Ba2Ge5Si3O18 (P-6)
functional: r2SCAN
computed energy band gap: 4.15 eV

Sn$_{4}$Co$_{3}$ (#12)
functional: r2SCAN
maximum local moment m$_{max}$: 1.56 Bohr magnetons
magnetization: 0.00 T
magnitude of the spin polarization at the Fermi level: 0.00 %
E(lowest non-FM order) − E(FM): -17 meV per magnetic atom

SnTi$_{2}$O$_{6}$ (#136)
functional: G0W0 with spin-orbit coupling
computed energy band gap: 3.41 eV

Fe3Ni (Fm-3m)
functional: r2SCAN
bulk modulus: 187 GPa

Ag$_{2}$SiP$_{2}$ (#122)
functional: G0W0 from r2SCAN
G₀W₀ conduction-band complexity factor: 2.4
G0W0 electron effective mass along the lightest direction: 0.14 m₀
G0W0 electron effective mass along the heaviest direction: 0.85 m₀
assured electron Fermi-surface complexity factor N$_{v}$*K* at the G₀W₀ level: 2.4
assured electron density-of-states effective mass (G0W0): 0.36 m₀

In$_{3}$PtSr$_{2}$ (#8), spin-orbit: if heavy
functional: the bands' velocities (r2SCAN, with PBEsol's spin-orbit correction)
unscreened free-carrier plasma energy (r2SCAN meta-GGA, any SOC correction included): 3.16 eV

ordered Cd$_{0.5}$Zn$_{0.5}$S (#31)
functional: r2SCAN+rVV10
mass density: 4.57 g/cm^3
energy relative to the most stable decomposition products: 14 meV atom⁻¹
cohesion energy: 3.16 eV atom⁻¹

ordered Mg$_{0.5}$Cd$_{0.5}$Se (#115)
functional: AMSET without the carriers' screening of phonons (r2SCAN's bands fitted to HSE06's, with spin-orbit coupling)
electron mobility at 900 K (AMSET): 48 cm2/V·s
(S²σ)_max (n-type, T = 900 K, AMSET): 4.0 μW/(cm K²)
S (AMSET, n$_{e}$ = 10¹⁹ cm⁻³, T = 900 K): -224 μV/K
peak n-type ZT at 900 K with an assumed lattice thermal conductivity: 0.28
second-best-axis μ$_{n}$ at 900 K computed with AMSET: 49 cm2/V·s
1/τ$_{POP}$ (electrons, pure crystal, 900 K): 181.3 per ps

germanium(II) selenide (GeSe) (#160)
functional: r2SCAN
shear modulus μ: 21 GPa
Young modulus: 52 GPa

K₂ZnS₂ (Ibam, No. 72)
functional: HSE06
magnetization M: 0.00 μ_B/atom

IrP$_{3}$O$_{9}$ (#2)
functional: HSE06
computed energy band gap: 4.26 eV

Li8Cd3 (R-3m)
functional: r2SCAN
volume per atom: 18.3 A^3/atom